Calculated properties

| Crystal | Symmetry | Case | Theory | Remark | Result |
|---|---|---|---|---|---|
| FeI4 | Cmmm | - | LDA | - | net magnetization 0.00 μB per atom |
| NiZrF6 | R-3 | - | PBEsol+SOC | - | net magnetization 0.25 μB per atom |
| Mg2Si2PSb3 | C2 | - | r²SCAN | doubtful | static dielectric constant κ 12.3 |
| LaGaSe2 | P21 | +2% biaxial strain in the (001) plane | r²SCAN | - | V/N 26.0 Å3/atom |
| WCo | P4/mmm | - | LDA | - | density of electronic states g(E) within roughly 0.2 eV on either side of the Fermi level 0.622 states/eV per atom; average band velocity magnitude at EF 5.172 10⁵ m/s; directionally averaged bare plasma frequency 6.623 eV; intraband plasma frequency ωp (E ∥ ab) 7.040 eV; Drude ħω_p (c-axis component) 5.700 eV; ρ × λ (directional average) 7.487 10⁻¹⁶ Ω m² |
| Sr2SCl2 | R-3m | - | r2SCAN+rVV10 | - | calculated minimum direct band gap 4.510 eV |
| TaIrCu | Cmcm | - | HSE06 | - | calculated energy gap 0.00 eV |
| PtO2F | C2221 | - | r²SCAN | without LO-TO splitting | top zone-centre optical mode 1005 cm^-1 |
| CaBi2HfO6 | R3 | at 6 GPa | r²SCAN | - | calculated energy gap 3.52 eV |
| RuB2-type osmium diboride | - | at 1.5 GPa | r²SCAN | - | density of electronic states g(E) within roughly 0.2 eV on either side of the Fermi level 0.185 states/eV per atom; directionally averaged bare plasma frequency 4.620 eV; ρ × λ (directional average) 15.66 10⁻¹⁶ Ω m² |
| Ta3NbAs4S4 | Pm | - | PBEsol | - | lowest optical-branch frequency at the BZ center (negative for an imaginary mode) 54.63 cm^-1 |
| Zn3HgSSe2Te | Pmm2 | - | Stillinger-Weber (force field) | - | V/N 24.8 Å3/atom |